First-principles data

crystal	system	method	remark	electronic reaction energy [eV]	reaction free energy with each gas at 1 bar (200 °C) [eV]	reaction free energy with each gas at 1 bar (300 °C) [eV]	reaction free energy with each gas at 1 bar (400 °C) [eV]
reaction 2 Al(CH3)3(g) + WO2Cl2(g) → W(s) + 2 AlCl(g) + 2 CO(g) + 3 H2(g) + 4 CH3(g)	-	r²SCAN+rVV10//rev-vdW-DF2	this method missed its lab check, putting depositions too far uphill	13.26	7.33	6.30	5.27
reaction Ru(dmpd)2(g) + 7/9 O3(g) → Ru(s) + 11/6 Hdmpd(g) + 7/6 CO2(g)	Hdmpd: 2,4-dimethyl-1,3-pentadiene, dmpd: 2,4-dimethylpentadienyl	r²SCAN+rVV10//rev-vdW-DF2	this method missed its lab check, putting depositions too far uphill	-6.89	-8.14	-8.41	-8.67
reaction Ti(N(CH3)2)3Cp(g) + 4 SiH3Cl(g) → TiSi2(s) + CpH(g) + 3 CH3NCH2(g) + 2 SiCl2(g) + 7 H2(g)	-	RPBE//rev-vdW-DF2	this method missed its lab check, putting depositions too far uphill	5.63	-0.22	-1.28	-2.34
reaction MoO2Br2(g) + 5 Si2Cl6(g) + 2 H2(g) → MoSi2(s) + 1/2 SiBr4(g) + 15/2 SiCl4(g) + 2 H2O(g)	-	r²SCAN+rVV10//rev-vdW-DF2	this method missed its lab check, putting depositions too far uphill	-3.28	-3.96	-4.14	-4.30
reaction HfF4(g) + 1/2 H2(g) + NH3(g) → HfN(s) + 4 HF(g)	-	RPBE//rev-vdW-DF2	this method missed its lab check, putting depositions too far uphill	4.33	3.50	3.33	3.16
reaction 13 Al(CH3CH(CH2)CH3)3(g) + 9 Cu(P(CH3)3)Cp(g) → Cu9Al4(s) + 9 Al(CH3CH(CH2)CH3)2Cp(g) + 21 CH3C(CH2)CH3(g) + 9 P(CH3)3(g) + 21/2 H2(g)	-	RPBE//rev-vdW-DF2	this method missed its lab check, putting depositions too far uphill	2.91	-19.11	-23.01	-26.90
reaction 3 Rh(Me-amd)(CO)2(g) + 2 Si2H6(g) → Rh3Si4(s) + 3 CH3NCCH2(g) + 3 HCN(g) + 6 CO(g) + 21/2 H2(g)	Me-amd: N,N'-dimethylacetamidinate	optB88-vdW//rev-vdW-DF2	this method missed its lab check, putting depositions too far uphill	8.32	-4.51	-6.77	-9.04
reaction NiCl2(g) + 3 SiH2I2(g) → NiSi(s) + 1/2 SiCl4(g) + 3/2 SiI4(g) + 3 H2(g)	-	rev-vdW-DF2	this method missed its lab check, putting depositions too far uphill	-4.21	-4.20	-4.19	-4.18
reaction Ni(Me-amd)2(g) + 3/5 Si2H6(g) → Ni(s) + 6/5 [CH3][N]1[SiH]2[N]([CH3])[C]12[CH3](g) + 4/5 C2H6(g) + 8/5 CH2NH(g)	Me-amd: N,N'-dimethylacetamidinate	RPBE//rev-vdW-DF2	this method missed its lab check, putting depositions too far uphill	-0.02	-1.51	-1.83	-2.14
the reaction Ni(dmap)2(g) + 9/2 AlH3(N(CH3)3)(g) → NiAl3(s) + 3/2 AlH2(dmap)(g) + 1/2 Hdmap(g) + 9/2 N(CH3)3(g) + 5 H2(g)	Hdmap: 1-dimethylamino-2-propanol, dmap: 1-dimethylamino-2-propoxide	r²SCAN+rVV10//rev-vdW-DF2	this method missed its lab check, putting depositions too far uphill	-3.32	-7.25	-8.02	-8.79
reaction Zr(CH3)2Cp2(g) + 2 SiH3N(CH3)2(g) → ZrSi2(s) + 2 CH3NCH2(g) + 6 C2H4(g)	-	RPBE//rev-vdW-DF2	this method missed its lab check, putting depositions too far uphill	2.43	-1.19	-1.95	-2.69
reaction 2 Ni(acac)2(g) + 7 Al(CH3)3(g) + 13/2 H2(g) → Ni2Al3(s) + 4 Al(acac)(CH3)2(g) + 13 CH4(g)	acac: acetylacetonate	optB88-vdW//rev-vdW-DF2	this method missed its lab check, putting depositions too far uphill	-20.32	-18.58	-18.45	-18.29
the reaction Pt(MeCp)(CH3)3(g) + 26 H2O2(g) → Pt(s) + 9 CO2(g) + 34 H2O(g)	-	r²SCAN+rVV10//rev-vdW-DF2	this method missed its lab check, putting depositions too far uphill	-84.26	-94.84	-96.94	-98.97
reaction Cu(hfac)2(g) + 5 H2(g) + 8 O2(g) → Cu(s) + 10 CO2(g) + 12 HF(g)	hfac: hexafluoroacetylacetonate	r²SCAN+rVV10//rev-vdW-DF2	this method missed its lab check, putting depositions too far uphill	-38.42	-43.73	-44.95	-46.17
the reaction 7/2 [Al(N(CH3)2)3]2(g) + ZrBr4(g) → ZrAl3(s) + 4 Al(N(CH3)2)2Br(g) + 13 CH3NCH2(g) + 13/2 H2(g)	-	rev-vdW-DF2	this method missed its lab check, putting depositions too far uphill	24.55	7.38	4.33	1.26
reaction Cu(hfac)(cod)(g) + 2 Al(CH3)3(g) → CuAl(s) + Al(hfac)(CH3)2(g) + 1/2 cod(g) + 1/2 cyclo[CHCHCHCHCHCHCHCH](g) + 1/2 C2H4(g) + 3 CH4(g)	cod: 1,5-cyclooctadiene, hfac: hexafluoroacetylacetonate	optB88-vdW//rev-vdW-DF2	this method missed its lab check, putting depositions too far uphill	-2.55	-3.82	-4.07	-4.31
reaction Ni(iPr-amd)2(g) + Al(C2H5)3(g) → NiAl(s) + 2 CH3CH(CH3)NC(CH3)NC(CH3)CH3(g) + 3 C2H4(g) + 5/2 H2(g)	iPr-amd: N,N'-diisopropylacetamidinate	RPBE//rev-vdW-DF2	this method missed its lab check, putting depositions too far uphill	1.13	-3.42	-4.22	-5.01
reaction Cu(hfac)(vtms)(g) + 7/6 [AlH(CH3)2]3(g) → CuAl2(s) + Al(hfac)(CH3)2(g) + 1/2 Al(CH3)3(g) + vtms(g) + 7/2 CH4(g)	hfac: hexafluoroacetylacetonate, vtms: vinyltrimethylsilane, SiC5H12	RPBE//rev-vdW-DF2	this method missed its lab check, putting depositions too far uphill	-3.68	-5.79	-6.24	-6.69
reaction Co(Me-amd)2(g) + 7 CH3CH(CH3)OH(g) → Co(s) + 7 CH3C(CH3)O(g) + 2 N2(g) + 8 CH4(g)	Me-amd: N,N'-dimethylacetamidinate	optB88-vdW//rev-vdW-DF2	this method missed its lab check, putting depositions too far uphill	-2.44	-9.91	-11.25	-12.57
the reaction Ir(EtCp)(chd)(g) + 4.633 N2H4(g) → Ir(s) + 139/15 HCN(g) + 17/3 H2(g) + 56/15 CH4(g)	chd: 1,3-cyclohexadiene	RPBE//rev-vdW-DF2	this method missed its lab check, putting depositions too far uphill	4.46	-7.01	-8.93	-10.87
reaction 3/2 Ti(N(CH3)2)2Cl2(g) + 5 Al(C2H5)3(g) → TiAl(s) + 3 Al(N(CH3)2)(C2H5)2(g) + Al(C2H5)2Cl(g) + 1/2 TiCl4(g) + 7/2 C2H4(g) + 7/2 C2H6(g)	-	optB88-vdW//rev-vdW-DF2	this method missed its lab check, putting depositions too far uphill	0.77	-2.11	-2.68	-3.23
reaction Mo2N(s) + MoO2Cl2(g) → MoCl2(s) + MoO2(s) + MoN(s)	-	rev-vdW-DF2	this method missed its lab check, putting depositions too far uphill	-2.44	-1.18	-0.93	-0.69
the reaction Mo(acac)3(g) + 15/16 Si2H6(g) → Mo(s) + 15/8 SiH3OC(CH3)(CHC(CH3)(O))(g) + 9/16 CH2CCHCCH(g) + 9/16 CH3CHO(g) + 27/16 HCHO(g)	acac: acetylacetonate	optB88-vdW//rev-vdW-DF2	this method missed its lab check, putting depositions too far uphill	4.82	2.23	1.74	1.26
the reaction Co(iPr-dad)2(g) + 8 SiH2Cl2(g) → CoSi2(s) + 6 SiCl2(g) + 6 C2H2(g) + 4 HCN(g) + 14 H2(g) + 4 HCl(g)	iPr-dad: 1,4-diisopropyl-1,4-diazabutadiene	optB88-vdW//rev-vdW-DF2	this method missed its lab check, putting depositions too far uphill	33.52	13.25	9.69	6.11
reaction Mo5Si3(s) + MoCl4(g) → 2 Mo3Si(s) + SiCl4(g)	-	RPBE//rev-vdW-DF2	this method missed its lab check, putting depositions too far uphill	-1.47	-1.22	-1.18	-1.13
reaction Ta(CH3)3Cl2(g) + 35/4 SiH2Cl2(g) → TaSi2(s) + 15/4 SiCl4(g) + 3 SiH3CH3(g) + 2 H2(g) + 9/2 HCl(g)	-	optB88-vdW//rev-vdW-DF2	this method missed its lab check, putting depositions too far uphill	0.92	-0.42	-0.67	-0.93
the reaction 1/2 [ScCl3]2(g) + 5/2 SiH2Cl2(g) → ScSi(s) + 3/2 SiHCl3(g) + 7/2 HCl(g)	-	RPBE//rev-vdW-DF2	this method missed its lab check, putting depositions too far uphill	3.91	2.85	2.64	2.44
reaction NbH3Cp2(g) + 2 SiHCl3(g) + 3/2 H2(g) → NbSi2(s) + 2 CpH(g) + 6 HCl(g)	-	RPBE//rev-vdW-DF2	this method missed its lab check, putting depositions too far uphill	3.46	1.05	0.54	0.04
reaction 13 Al(C2H5)3(g) + 5 Ni(CH2CHCH2)2(g) → Ni5Al3(s) + 10 Al(CH2CHCH2)(C2H5)2(g) + 19/2 C2H4(g) + 19/2 C2H6(g)	-	rev-vdW-DF2	this method missed its lab check, putting depositions too far uphill	-7.71	-14.02	-15.30	-16.52
the reaction Rh(C2H4)2Cp(g) + 5 NH3(g) → Rh(s) + 2 C2H4(g) + 5 HCN(g) + 15/2 H2(g)	-	r²SCAN+rVV10//rev-vdW-DF2	this method missed its lab check, putting depositions too far uphill	11.64	4.21	3.04	1.85
reaction 3 Hf(N(CH3)2)4(g) + 5 (CH3)2NNH2(g) → Hf3N4(s) + 17 CH3NCH2(g) + 12 H2(g) + NH3(g)	-	rev-vdW-DF2	this method missed its lab check, putting depositions too far uphill	10.03	-8.09	-11.09	-14.12
reaction 2 MoF6(g) + 4 (CH3)2NNH2(g) → Mo2N(s) + 4 CH3NCH2(g) + 3/2 N2(g) + 12 HF(g)	-	rev-vdW-DF2	this method missed its lab check, putting depositions too far uphill	3.97	-5.02	-6.70	-8.40